DFT results

Task: estimate the r²SCAN+U result for NiPtGeO6 [P-31c, trigonal] (for T = 600 K) (remark: metallic, and in good metals electrons carry most of the heat; the lattice part leaves out scattering by electrons, so may be too high).
Answer: κ_L along a in a single 100 nm grain 4.8 W/m·K, single-grain lattice thermal conductivity κ_l (b axis, 100 nm grain) 4.8 W/m·K and c-axis lattice thermal conductivity of a single 100 nm grain 2.8 W/m·K

Task: estimate the HSE06+SOC result for BaYAuSe3 [Cmcm, orthorhombic].
Answer: Seebeck coefficient S (undoped, DOS scattering, 900 K) 244 μV/K

Task: estimate the r²SCAN+SOC result for MgSb4Se7 [C2/m] (remark: The undoped crystal's own electrons and holes change the coefficient by 10 μV/K or more up to 10¹⁸ per cm³ at 600 K and up to 10¹⁹ at 900 K, and the second set's often at heavier doping and lower temperature too. Those values, of which some even have their sign reversed, hang on the gap, and on giving electrons and holes the same relaxation time. r2SCAN usually makes a gap too narrow. HSE06 gives these bands a gap of 0.58 eV).
Answer: σ/τ (no doping, third principal direction, T = 300 K) 0.00011 ×10¹⁸ per Ω m s, σ/τ (no doping, third principal direction, T = 600 K) 0.023 ×10¹⁸ per Ω m s and σ/τ (no doping, third principal direction, T = 900 K) 0.15 ×10¹⁸ per Ω m s

Q: What does r²SCAN give for EuRu2Si2 [I4/mmm, tetragonal]?
A: The square root of the per-axis mean-square displacement (MSD) of Eu at 298 K is 0.078 Å, the square root of the per-axis mean-square displacement (MSD) of Ru at 298 K is 0.061 Å and the square root of the per-axis mean-square displacement (MSD) of Si at 298 K is 0.070 Å.